Calculated properties

Cd3MnS3Se (space group Amm2), +1% biaxial strain in the (001) plane by DFT (PBEsol) -> V/N 24.7 Å³ per atom
La2ScAlO6 (space group C2/m) by vdW-DF2 -> V/N 12.9 Å³ per atom
Co$_{3}$Fe$_{4}$Pt (space group I4/mmm) by DFT (PBEsol) -> V/N 11.6 Å³ per atom
In2BiP (space group P-4m2) by HSE06 hybrid DFT -> V/N 31.5 Å³ per atom